DFT results

Crystal & Space group & Case & Functional & Result \\
\hline
Ni₂SbTe & P6̄m2 & - & DFT-r2SCAN & root mean square Fermi velocity 5.75 10⁵ m/s; intraband plasma frequency for a-axis polarisation 5.54 eV; plasma frequency along the b axis 5.54 eV; unscreened plasma frequency along c 5.15 eV \\
Fe6Co & R-3m & (02-21) surface & DFT-r2SCAN & surface energy per unit area 2.72 J/m² \\